{"formula": "hydroxylated wurtzite ZnO(0001) bearing 5.6 bridging OH groups per nm²", "case": "reaction O-H* + SiCl4 → O-SiCl3* + HCl (first ligand exchange), lateral cell size 1.08 nm²", "xc": "r2SCAN+rVV10", "remark": "this method missed its lab check on barriers; other bonds change too; the polar slab has an unscreened field; the products lie above the transition state; the saddle covers only part of the step", "effective barrier with desorption included (largest climb from any state to a later one along the reaction path) [eV]": 1.40}
{"formula": "wurtzite AlN", "case": "Ga_Al-Ge_Al associate, charge 0, spin 1/2, about Cs symmetry, nucleus: Ge with 4 N at 1.96 to 1.99 Å, part of the defect and with the most spin", "xc": "DD-PBE0 on HSE06 geometries", "remark": "this charge is never the stable one", "germanium-73 quadrupole coupling constant (QCC) [MHz]": 17.1, "net unpaired spin inside the atomic Voronoi polyhedron [electrons]": 0.274}
{"formula": "amorphous Ga-Zn-O with Ga:Zn = 2:1", "case": "Ga atom (bonded to 5 O; 3.54 Å from the defect) at an O vacancy (charge +2; the missing O was bonded to 2 Ga and 1 Zn; nearest metals Ga at 2.1 Å, Zn at 2.1 Å, Ga at 2.5 Å, Zn at 2.8 Å and Ga at 3.1 Å)", "xc": "r2SCAN", "remark": "such values missed their lab check; a learned potential made the glass; includes a lasting rearrangement of the glass", "⁷¹Ga C_Q [MHz]": 31.8, "EFG asymmetry parameter η": 0.08}
{"formula": "4H-SiC", "sg": "P63mc", "case": "Cl on C's site next to interstitial C, on the hexagonal site of C, net spin 1 μB at charge 0 and 0 μB at charge -1", "xc": "DD-r2SCAN", "remark": "it has rearranged away from the named sites", "ΔQ (0/-1) [amu^½ Å]": 0.84, "largest atomic displacement between the 0 and -1 charge states [Å]": 0.07}
{"formula": "subsurface interstitial C under the stepped Rh(211) surface", "case": "1.4 C atoms/nm², most stable site up to 2.15 Å deep", "xc": "r2SCAN+rVV10 on rescaled rev-vdW-DF2 geometries", "remark": "the same calculation in rev-vdW-DF2 missed its lab check on pure metals; the slab may have a lower magnetic state", "E_abs(C) relative to gas-phase CH4 minus 2 H2 (negative = energetically favorable) [eV]": 1.77, "energy referenced to carbon adsorbed on the surface [eV]": 0.76}
{"formula": "beta-Si3N4", "sg": "P63/m", "case": "Rh on Si's site, charge -1, spin 1, about C1 symmetry", "xc": "PBEsol on HSE06 geometries", "combined contribution of all nitrogen atoms to the net spin magnetisation [electrons]": 0.74, "combined contribution of all rhodium atoms to the net spin magnetisation [electrons]": 1.12, "combined contribution of all silicon atoms to the net spin magnetisation [electrons]": 0.14}
{"formula": "C1 W2", "sg": "P-31m, no. 162", "case": "Mg_i", "xc": "r2SCAN", "QTAIM atomic charge q(Mg) [e]": 1.56, "Mg magnetic moment [Bohr magnetons]": 0, "V_rel [Å³]": 12.7, "shortest Mg-C interatomic distance [Å]": 2.25, "shortest Mg-W interatomic distance [Å]": 2.39}
{"formula": "solid Re(C9H18N)O3 (C9H18N has SMILES CC1(C)CCCC(C)(C)[N-]1)", "case": "molecular crystal, space group Pnma, Z = 4", "xc": "r2SCAN+rVV10//rev-vdW-DF2", "remark": "the same calculation in rev-vdW-DF2 missed its lab check on differences between like compounds; melting and decomposition are ignored", "base-10 logarithm of the vapor pressure in Pa at 25 °C": -3.9, "base-10 logarithm of the vapor pressure in Pa at 75 °C": -1.0, "base-10 logarithm of the vapor pressure in Pa at 125 °C": 1.1, "base-10 logarithm of the vapor pressure in Pa at 175 °C": 2.7, "sublimation temperature at 1 Torr vapor pressure [K]": 428}
{"formula": "oxygen vacancy with incorporated hydrogen near the interface between amorphous La2O3 and the amorphous SiO2 beneath it", "case": "6.1 Å deep in a-La2O3, measured from interface 1", "xc": "r2SCAN", "remark": "one site in one model; shallow levels aren't counted; the passivant doesn't stay bonded at the defect; includes a wider rearrangement of the stack; its depth differs with its charge", "equilibrium charge state for E_F = E_VBM of a-La2O3 [e]": 3, "stable charge state with the Fermi level at the conduction band minimum of a-La2O3 [e]": 1}
{"formula": "additional nickel atom in the amorphous Si2N2O matrix", "case": "charge +1, Fermi level at the gap centre, ⟨lowest-energy site⟩ averaged over the simulation cells", "xc": "HSE06 on r2SCAN geometries", "remark": "not checked against measurements; a learned potential made the glass; the guest binds to a flaw of the glass in some cells", "solution energy relative to a free Ni atom [eV]": -2.17}
{"formula": "diamond cubic Si", "sg": "Fd-3m", "case": "Sn on Si's site next to interstitial C, charge -1, Cs symmetry, local vibrational mode: the highest of 4 found about its light atoms", "xc": "r2SCAN", "remark": "the defect has a further local mode, which wasn't calculated", "harmonic vibrational frequency shift on substituting ¹³C for the defect's ¹²C [1/cm]": -33.4}
{"formula": "bare Ir(111)", "case": "C atom (in C4H10AlO; bonded to H, O and 2 C) of the adsorbed product of the step AlMe2(OiPr) → AlMe(OiPr)* + Me*, coverage 0.98 per nm²", "xc": "r2SCAN ΔSCF on r2SCAN+rVV10 geometries", "remark": "its lab check passed, but had no case like this; the product may have lower forms", "C 1s core-level binding energy (CLBE, Fermi-level reference, aligned to one measured peak) [eV]": 285.67}
{"formula": "Ru1 Ti1", "sg": "Pm-3m, no. 221", "case": "vacancy-mediated Sb diffusion, on the Ru sublattice, in a pair with one Ru vacancy", "xc": "optB86b-vdW on r2SCAN geometries", "remark": "not checked against measurements; a structure wasn't relaxed in its final electronic state; an upper bound; activation energies built on it missed their lab check", "migration energy for three-dimensional diffusion [eV]": 4.06, "highest saddle-point energy for solute jumps, relative to the most stable solute–vacancy pair [eV]": 1.41}
{"formula": "LuSi", "sg": "Cmcm", "case": "antisite disorder, long-range order parameter 0.75, where 1 is ordered and 0 random", "xc": "PBEsol", "remark": "the lattice partly rebuilt itself on relaxing; a cell changed shape, which a film might not allow; not fully relaxed", "typical Lu–Lu nearest-neighbor distance [Å]": 3.30, "typical nearest-neighbor distance from Lu to Si [Å]": 2.80, "typical Si–Si nearest-neighbor distance [Å]": 2.43}
{"formula": "bare Pd(111) slab", "case": "C atom (bonded to 3 F and C; one of 2 alike) of intact adsorbed hexafluoroacetylacetone (enol), surface coverage 0.95 nm⁻²", "xc": "RPBE ΔSCF on r2SCAN+rVV10 geometries", "remark": "its lab check passed, but had no case like this", "C 1s core-level binding energy (CLBE, Fermi-level reference, aligned to one measured peak) [eV]": 290.92}
{"formula": "first transition state in the aqueous cleavage of the Si-O bond of SiF3-OH by H3PO4", "case": "3 further explicit waters, etchant at 1 mol/L, associative path; at this point: Si-O forms", "xc": "ωB97M-V/SMD//B3LYP-D4", "Si-O Wiberg bond order (forming bond)": 0.23}
{"formula": "bare (010) surface of β-Ga2O3", "case": "reaction H2 → H* + H* (dissociative adsorption), lateral cell area of 1.37 nm²", "xc": "transition-state theory on r2SCAN+rVV10", "remark": "this method missed its lab check on barriers", "log10(rate/s⁻¹) per free site from the gas at 1 Torr, 100 °C": 5.3, "log10(rate/s⁻¹) per free site from the gas at 1 Torr, 200 °C": 4.9, "log10(rate/s⁻¹) per free site from the gas at 1 Torr, 300 °C": 4.6, "log10(rate/s⁻¹) per free site from the gas at 1 Torr, 400 °C": 4.4, "lg(k/s⁻¹), adsorbed state → TS, at 100 °C": 11.5, "lg(k/s⁻¹), adsorbed state → TS, at 200 °C": 11.6}
{"formula": "hydroxylated m-ZrO2(001) (7.5 bridging OH nm⁻²)", "case": "reaction O-Ta(NMe2)4* + H2O → O-Ta(NMe2)3(OH)* + HNMe2 (co-reactant's ligand exchange; following O-H* + Ta(NMe2)5 → O-Ta(NMe2)4* + HNMe2; the grafted Ta is bonded to two O of the surface), lateral cell size 1.07 nm²", "xc": "HSE06-D3(BJ)//r2SCAN+rVV10", "remark": "r2SCAN+rVV10 missed its lab check on barriers; a higher saddle may lie on the way; the barrier may be largely the molecule's release from another site; the saddle covers only a later part of the step", "activation energy from the adsorbed state [eV]": 0.97, "relative energy of the TS (separated reactants = 0) [eV]": 0.34}
{"formula": "amorphous In-Ga-Zn oxide (In:Ga:Zn = 2:1:1)", "case": "O atom (bonded to 2 In and 2 Zn; 3.07 Å from the defect) at an O vacancy holding one H (charge +1; as H on metal; the missing O was bonded to 3 In and 1 Zn; nearest metals In at 2.0 Å, Zn at 2.0 Å, In at 2.3 Å, In at 2.4 Å and Ga at 3.2 Å)", "xc": "r2SCAN", "remark": "such values missed their lab check; a learned potential made the glass", "¹⁷O NMR quadrupolar coupling parameter C_Q [MHz]": 2.46, "EFG asymmetry parameter η": 0.79}
{"formula": "amorphous 3:1:1 indium-gallium-zinc oxide", "case": "O atom (bonded to 2 In and 1 Zn; 3.15 Å from the defect) at an O vacancy holding one H (charge -1; as H on metal; the missing O was bonded to 2 In and 2 Zn; nearest metals Zn at 1.7 Å, In at 1.9 Å, Zn at 2.2 Å, In at 2.4 Å and Zn at 3.3 Å)", "xc": "LAK on r2SCAN geometries", "remark": "such values missed their lab check; a learned potential made the glass; it may ionize in a larger cell; metals trap two of the electrons, and in HSE06 such forms are almost never as stable as charge +1", "¹⁷O NMR quadrupolar coupling parameter C_Q [MHz]": 4.35}
{"formula": "bixbyite In2O3", "case": "C_O-H_i associate, overall spin moment 1 μB when the defect charge is 0, 0 μB when it is -1", "xc": "DD-r2SCAN + one-dimensional multiphonon theory with HSE06 coupling", "remark": "one charge is never the lowest (negative U); the carrier changes its orbital on the way; such values missed their lab check badly, and real capture can be far faster", "direct NMP electron capture cross section, 300 K, charge state 0 [cm²]": 1.2e-16}
{"formula": "Ge(100)-(2×1), with one Br on each dimer atom", "case": "etch step (*Ge)2GeBr2 + HCl(g) → (*Ge)GeBr2Cl + *GeH (HCl breaking the Ge-Ge back bond; once the site has reacted with 1 Br2), 1.28 nm² cell", "xc": "RPBE//r2SCAN+rVV10", "remark": "r2SCAN+rVV10 missed its lab check on barriers; includes the strain of a crowded layer; one ligand starts as a bridge to another atom; other bonds change too", "barrier from an intermediate, ΔE_a [eV]": 2.62, "relative TS energy (separated reactants = 0) [eV]": 1.14, "reverse barrier [eV]": 0.64, "overall activation barrier ΔE‡ (largest uphill difference between any state and a subsequent one) [eV]": 2.62}
{"formula": "aqueous reaction Si(OH)3-NHSiH3 + HF2⁻ (Si–N scission, SiN_x cluster model)", "case": "1 additional explicit water molecule(s), etchant 1 mol/L, associative pathway", "xc": "ωB97M-V/SMD//B3LYP-D4", "remark": "this method missed its lab check; with so few waters the separated reactants lie too high, so the etchant seems too reactive", "relative free energy of the product complex (PC) at 25 °C, with the sum of the isolated reactants set to zero [kJ mol⁻¹]": -23.7}
{"formula": "rutile SnO2", "sg": "P42/mnm", "case": "Cu on Sn's site, charge 0, spin 3/2, about C2v symmetry, nucleus: O with 1 Cu at 2.08 Å and 2 Sn at 2.22 Å, 2.08 Å from the atom with the most spin", "xc": "HSE06", "remark": "the ground state is unsure", "isotropic part of the ¹⁷O hyperfine tensor [MHz]": -31.6, "electron–nuclear dipolar coupling constant T for ¹⁷O (A∥ = A_iso + 2T) [MHz]": -42.0, "¹⁷O quadrupole coupling constant [MHz]": -12.8, "EFG asymmetry parameter η": 0.13, "net unpaired spin inside the atomic Voronoi polyhedron [electrons]": 0.964, "PAW-sphere s spin population of the atom [electrons]": 0.018}
{"formula": "Q³ α-cristobalite SiO2(101) surface (4.9 SiOH nm⁻²)", "case": "band of the O-H stretch of OH bonded to Hf (one mode per cell) at the reacting site after the step Hf-O-H* + Hf(NMe2)4 → Hf-O-Hf(NMe2)3* + HNMe2 (earlier: HfCl4 binds at O-H and loses Cl as HCl, then H2O replaces the grafted group's Cl with OH, releasing HCl (three times)), A_cell = 1.6 nm²", "xc": "r2SCAN+rVV10", "remark": "such values missed their lab check in r2SCAN+rVV10; the product may have lower forms", "band position (harmonic approximation) [1/cm]": 3863, "fundamental frequency in the Morse oscillator model [1/cm]": 3677, "harmonic frequency ω of the deuterated analog (D for H) [1/cm]": 2814}
{"formula": "amorphous 10:1:1 indium-gallium-zinc oxide", "case": "O atom (bonded to 3 In; to 3 In and 1 Zn without the defect; 3.22 Å from the defect) at an O vacancy with one H 2.6 Å away (charge -1; as H on metal; the missing O was bonded to 3 In; the metals nearest to the vacant site are In at 1.9 Å, In at 2.2 Å, In at 2.3 Å, In at 2.9 Å and Zn at 3.2 Å)", "xc": "r2SCAN", "remark": "not checked against measurements; a learned potential made the glass; it may ionize in a larger cell; metals trap two of the electrons, and in HSE06 such forms are almost never as stable as charge +1; without the cell's charged background, about 0.2 eV higher per unit of positive charge; with the core hole its sign may differ", "initial-state O 1s core-level binding energy shift relative to the O average in the defect-free film [eV]": -0.25, "ΔE_B(O 1s, initial state) with respect to the same site in the defect-free cell [eV]": -0.35}
{"formula": "reaction SiH3N(CH3)2* → SiH2N(CH3)2* + H* on Si-terminated CoSi2(111) precovered with 3.6 N(CH3)2 per nm²", "case": "lateral cell area: 1.12 nm²", "xc": "rev-vdW-DF2", "remark": "this method missed its lab check on clean surfaces' barriers; it binds differently on the clean surface; the clean surface's value is doubtful", "ΔE_TS relative to the clean surface (gas-phase reference for both) [eV]": 0.85}
{"formula": "wurtzite GaN", "sg": "P63mc, no. 186", "case": "Sc_Ga-Si_Ga associate, charge +1, C1 symmetry, local vibrational mode: the highest of 7, mainly a stretch of N-Si", "xc": "RPBE at r2SCAN's lattice", "harmonic wavenumber ν̃ [1/cm]": 810}
{"formula": "amorphous 1:2:1 indium-gallium-zinc oxide", "case": "O atom (bonded to 1 In, 2 Ga and 1 Zn; 3.41 Å from the defect) at an O vacancy (charge 0; the missing O was bonded to 1 In and 2 Ga; nearest metals Ga at 1.6 Å, In at 1.9 Å, Ga at 2.4 Å, Zn at 2.8 Å and In at 3.6 Å)", "xc": "LAK on r2SCAN geometries", "remark": "such values missed their lab check; a learned potential made the glass", "¹⁷O NMR quadrupolar coupling parameter C_Q [MHz]": -2.69}
{"formula": "hydroxylated tetragonal SrTiO3(001), SrO-ended, with 3.3 OH that bridge two Sr and 3.3 lattice OH per nm²", "case": "band of the bend of OH bonded to two Sr (mixed with the Ti-O stretch of OH bonded to two Sr and Ti; skeletal bend at OH bonded to two Sr and Ti; 5 modes per cell), A_cell = 1.2 nm²", "xc": "r2SCAN+rVV10", "remark": "such values missed their lab check in r2SCAN+rVV10; the real surface's full reconstruction is left out", "lowest harmonic normal-mode frequency within the band [1/cm]": 452, "ν̃_harm of the band's highest-wavenumber component [1/cm]": 482}
{"formula": "amorphous 2:1:3 indium-gallium-zinc oxide", "case": "O atom (bonded to 1 Ga and 3 Zn; 3.91 Å from the defect) at two interstitial H from a split H2 (charge 0; as one H on metal and a hydroxyl; the metals nearest to either H are Zn at 1.7 Å, Zn at 1.8 Å, Zn at 2.2 Å, In at 2.6 Å and In at 2.8 Å)", "xc": "HSE06 on r2SCAN geometries", "remark": "such values missed their lab check; a learned potential made the glass", "¹⁷O NMR quadrupolar coupling parameter C_Q [MHz]": -1.64}
{"formula": "amorphous In-Zn-O with In:Zn = 1:5", "case": "In atom (bonded to 4 O; to 5 O without the defect; 2.63 Å from the defect) at an O vacancy (charge 0; the missing O was bonded to 1 In and 3 Zn; nearest metals Zn at 1.3 Å, Zn at 1.5 Å, Zn at 2.1 Å, In at 2.6 Å and In at 3.4 Å)", "xc": "r2SCAN", "remark": "such values missed their lab check, which had only other elements; a learned potential made the glass; includes a lasting rearrangement of the glass; the sign means little, as η is near 1", "¹¹⁵In nuclear quadrupole coupling constant (C_Q) [MHz]": -250, "EFG asymmetry parameter η": 0.94}